DFT results

At the r2SCAN level, Sn₃SeTe₂ (No. 15) shows a density of 6.236 g cm⁻³, a mean nearest-neighbor separation of 3.059 Å, a cell length a of 7.633 Å, a unit-cell parameter b of 13.34 Å, a cell parameter along the c axis of 7.667 Å and an angle β between the conventional lattice vectors a and c of 109.6 deg.

At the PBEsol level, half-Heusler NiMnSb (F-43m) (+0.75% biaxial strain in the (001) plane) shows a density of 7.873 g cm⁻³, a mean nearest-neighbor separation of 2.526 Å, a distance from nickel to the closest atom in its first coordination shell of 2.526 Å, a longest center-to-vertex distance in the Ni coordination polyhedron of 2.526 Å and a lattice strain Δd/d0 of the (001) planes of -0.736 %. Experimentally, unstrained NiMnSb (C1_b half-Heusler, F-43m) has a density of 7530 kg/m³.

At the r2SCAN level, CoAl₆Ge₂ (No. 190) shows a density of 4.273 g cm⁻³, a mean nearest-neighbor separation of 2.505 Å, a cell length a of 6.617 Å and a cell parameter along the c axis of 7.504 Å.

According to r2SCAN, RuNiPt₆ (No. 139) has a density of 18.96 g cm⁻³, a mean nearest-neighbor separation of 2.684 Å, a cell length a of 3.850 Å, a cell parameter along the c axis of 15.71 Å and an average distance from the Ru site to its 12 nearest neighbors of 2.688 Å.

According to r2SCAN, CaIn₃ (No. 221) has a density of 6.189 g cm⁻³, a mean nearest-neighbor separation of 3.316 Å, a cell length a of 4.690 Å and an average distance from the In site to its 12 nearest neighbors of 3.316 Å.

At the r2SCAN level, YNbS₄ (No. 15) shows a density of 3.957 g cm⁻³, a mean nearest-neighbor separation of 2.441 Å, a cell length a of 7.865 Å, a unit-cell parameter b of 13.49 Å, a cell parameter along the c axis of 6.134 Å and an angle β between the conventional lattice vectors a and c of 126.9 deg.

According to PBEsol, In₂Se (No. 194) has a density of 6.340 g cm⁻³, a mean nearest-neighbor separation of 2.940 Å, a cell length a of 4.068 Å, a cell parameter along the c axis of 11.28 Å and a minimum nearest-neighbour distance for In of 2.940 Å. Measurements on In2Se (phase not stated) find a density of 6.17 g/cm³.

At the r2SCAN+rVV10 level, WMo₂S₂Se₂Te₂ (No. 156) (P3m1 order with 4% unlike pairs) shows a density of 7.194 g cm⁻³, a mean nearest-neighbor separation of 2.545 Å, a cell length a of 3.325 Å and a cell parameter along the c axis of 41.13 Å.

At the HSE06 level, CsK₂F₃ (No. 164) shows a density of 3.372 g cm⁻³, a mean nearest-neighbor separation of 2.768 Å, a cell length a of 3.952 Å, a cell parameter along the c axis of 9.759 Å and an average distance from the F site to its 6 nearest neighbors of 2.806 Å.

At the r2SCAN level, TaCoNiTi (No. 216) (remark: doubtful: the cells may be in different spin or electronic states, so their differences needn't come from the stated change) shows a density of 10.24 g cm⁻³, a mean nearest-neighbor separation of 2.632 Å, a cell length a of 6.079 Å and an average distance from the Ti site to its 8 nearest neighbors of 2.632 Å.

According to r2SCAN, Mg₃Y₃RhAgAu (No. 174) has a density of 6.182 g cm⁻³, a mean nearest-neighbor separation of 2.849 Å, a cell length a of 7.583 Å, a cell parameter along the c axis of 4.032 Å and an average distance from the Au site to its 6 nearest neighbors of 2.757 Å.

At the r2SCAN level, Ta₄AuC₂Sb (No. 187) shows a density of 14.48 g cm⁻³, a mean nearest-neighbor separation of 2.367 Å, a cell length a of 3.272 Å, a cell parameter along the c axis of 13.20 Å and an average distance from the Sb site to its 6 nearest neighbors of 2.880 Å.